Simulation summary

SrZrSi3O9 (space group P-6c2, No. 188)
functional: DFT (r2SCAN)
rms displacement along one axis at 0 K (Sr): 0.046 Å
rms displacement along one axis at 0 K (Zr): 0.034 Å
rms displacement along one axis at 0 K (Si): 0.041 Å
rms displacement along one axis at 0 K (O): 0.058 Å

ordered Ag2Se0.5S0.5 (space group P4mm, No. 99)
functional: DFT (r2SCAN)
largest longitudinal e: 0.08 C/m²
size of hydrostatic d: 1.9 pC/N
largest thickness coupling k2: 0.1 %